Pb3ZrO5 (I4/mcm), pressurized to 3 GPa by PBE0@PBE => calculated electronic band gap 3.08 eV